Calculated properties

[r²SCAN] NaFeS3 (#148) (remark: without LO-TO splitting): highest optical phonon frequency at Γ = 423 cm-1
[GGA-PBEsol] HfMoP (P-62m): density of states N(E) averaged over approximately EF ± 0.2 eV = 0.391 states/eV per atom